Computed values

With r2SCAN, we obtain for an O atom (bonded to 1 In, 1 Ga and 1 Zn; 3.40 Å from the defect) at an O vacancy (charge 0; the missing O was bonded to 2 In and 1 Zn; nearest metals In at 1.8 Å, Zn at 2.1 Å, In at 2.5 Å, Ga at 3.1 Å and Ga at 3.6 Å) in low-density amorphous InGaZnO₄ (5.24 g/cm³) (remark: such values missed their lab check; a learned potential made the glass) a ¹⁷O quadrupole coupling C_Q (eQV_zz/h) of -4.02 MHz and a quadrupolar asymmetry parameter ηQ of 0.73.
With ωB97M-V/SMD//B3LYP-D4, we obtain for the second transition state in the aqueous cleavage of the Si-O bond of Si(CH3)2-O in the ring Si(CH3)2O(SiH2O)2 (a cluster model of a low-k organosilicate) by OH⁻ (3 further explicit waters, etchant at 1 mol/L, associative path; at this point: Si-O breaks) a Si-O WBO (bond to leaving group) of 0.27, an IAO charge on the central Si atom of 1.65 e and an IAO atomic charge on the departing O atom of -1.04 e.
Calculations on the He–Cs pair (neutral atoms, isolated) (lowest-energy state found, with respect to the isolated atoms) with scalar-relativistic LDA (remark: not checked against measurements) yield an interatomic potential at 0.1 Å of 7342.8 eV, an interatomic potential at 0.125 Å of 5090.5 eV, an interatomic potential at 0.15 Å of 3732.9 eV, an interatomic potential at 0.2 Å of 2227.8 eV, an interatomic potential at 0.25 Å of 1425.8 eV and an interatomic potential at 0.3 Å of 953.4 eV.
In experiments on Ru (hexagonal close packed, P63/mmc), the work function is 4.71 eV. With PBEsol, we obtain for the (11-28) surface of Ru (P63/mmc) (unreconstructed, vicinal to (0001)) (remark: not checked against measurements) a workfunction of 4.6 eV.
Calculations on wurtzite-structure ZnO with 66.7% of its cation sites occupied by Mg ((0001) film, +1% biaxial strain, Mg₃₂Zn₁₆O₄₈ SQS cell, homogeneous polarization switching via the h-BN-like structure) with LDA (remark: not checked against measurements) yield a polarization switching barrier of 78.7 meV per formula unit and a ΔE between final and initial polarization states, E_final − E_initial, with dopants kept on their original sites of -0.3 meV per formula unit.
With harmonic transition-state theory on RPBE//rev-vdW-DF2, we obtain for bond scission in CHC* to give CH* and a carbon adatom on Mo(110) with a pre-existing oxygen adlayer of 6.2 atoms per nm² (cell cross-section 1.12 nm^2) (remark: the layer rearranges into a higher form than its reference, and a lower one may exist) a log10 of the reverse rate constant in s⁻¹ at 300 °C, per site at unit coverages of -0.9.
With r2SCAN, we obtain for an O atom (bonded to 3 In and 1 Zn; 2.59 Å from the defect) at an O vacancy (charge 0; the missing O was bonded to 3 In; nearest metals In at 1.3 Å, In at 1.9 Å, In at 2.6 Å, In at 3.6 Å and Zn at 3.8 Å) in amorphous indium gallium zinc oxide with an atomic ratio of In:Ga:Zn = 3:1:2 (remark: not checked against measurements; a learned potential made the glass; with the core hole its sign may differ) an initial-state ΔBE(O 1s) vs. the O mean in the defect-free film of 0.03 eV and an initial-state O 1s core-level binding energy shift relative to the same atom in the defect-free structure of 0.30 eV.
With ωB97M-V//ωB97X-D3(BJ), we obtain for Sn⁺ production from gas-phase SnS⁺ by loss of atomic sulfur (remark: not checked against measurements) a fragmentation energy at 0 K of 2.74 eV.
With RPBE//r2SCAN+rVV10, we obtain for initially bare Cu(111), after adsorbing 9.1 F per nm² (0.66 nm² cell) (remark: r2SCAN+rVV10 missed its lab check on level shifts) a work function of 6.47 eV and a change in work function from the unmodified surface of 1.81 eV.
With DD-PBE0 on HSE06 geometries, we obtain for the (Hᵢ–V(Ge)) defect complex in rutile GeO₂ (P4₂/mnm) (charge -2, spin 1/2, about Cs symmetry, nucleus: Ge with 6 O at 1.76 to 1.97 Å, 1.91 Å from the atom with the most spin) (remark: the isotropic part lacks core polarization) a ⁷³Ge Fermi contact hyperfine interaction of 10.2 MHz and a uniaxial part (A∥ − A_iso)/2 of the Ge-73 hyperfine tensor of 0.34 MHz.
Calculations on ZnO in the flat-layer P6_3/mmc-type hexagonal structure (planarity imposed), 16.7% of cation sites occupied by Mg (epitaxially strained to the (0001) plane of the wurtzite phase at 0% biaxial strain, single Zn₄₀Mg₈O₄₈ SQS) with r2SCAN+rVV10 yield a volume per cation of 21.57 Å^3, a c/a of 1.476 and an average biaxial film stress σf (compressive negative) of -20.8 GPa.
With r2SCAN+rVV10, we obtain for Pca2₁ Hf₀.₂₅Zr₀.₇₅O₂ with 6.25% Ba on cation sites, compensated by vacancies on 3.12% of O sites (fully relaxed, single Zr₂₃Hf₇Ba₂O₆₂ SQS) an ECN(O) of 3.2 and an average first-shell bond length of O of 2.137 angstrom.
With r2SCAN on HSE06 geometries, we obtain for Mn on Zn's site in wurtzite ZnO (P63mc) (charge +1, spin 2, about Cs symmetry, nucleus: Zn with 4 O at 1.95 to 2.00 Å, 3.32 Å from the atom with the most spin, mean of 2 alike) (remark: the isotropic part lacks core polarization) an isotropic hyperfine coupling constant of ⁶⁷Zn of 2.60 MHz and a ⁶⁷Zn anisotropic hyperfine constant b (A∥ = a + 2b) of 0.22 MHz.
With scalar-relativistic r2SCAN, we obtain for the S–Sc pair (neutral atoms, isolated) (lowest electronic state identified) an energy of the highest occupied orbital at an internuclear distance of 1 Å of -2.67 eV, an energy of the highest occupied orbital at an internuclear distance of 1.1 Å of -2.95 eV, an energy of the highest occupied orbital at an internuclear distance of 1.2 Å of -2.95 eV, an energy of the highest occupied orbital at an internuclear distance of 1.3 Å of -3.40 eV, an energy of the highest occupied orbital at an internuclear distance of 1.4 Å of -3.59 eV and an energy of the highest occupied orbital at an internuclear distance of 1.5 Å of -3.65 eV.
With LDA on r2SCAN+rVV10 geometries, we obtain for Mg dopant on the Al sublattice at the (10-10)-plane 180° domain wall in wurtzite AlN (zigzag IDB* kept flat while moving past a defect of charge -1, one per 94 Å² of wall, crystal biaxially strained by +4% in the basal plane) (remark: not checked against measurements) a domain-wall propagation barrier in the absence of the defect, at equal wall area of 1.817 eV.
Calculations on Hf-doped rutile TiO₂ (1 Hf replacing Ti in 8 formula units) ((101) layer lattice-matched to SnO₂ by in-plane strain, P1 symmetry) with r2SCAN+rVV10 (remark: not checked against measurements; for one orientation of the dopants) yield a normalized projection of the VBM onto O atoms of 0.96 and a Ti weight at the conduction band minimum (CBM) of 0.96.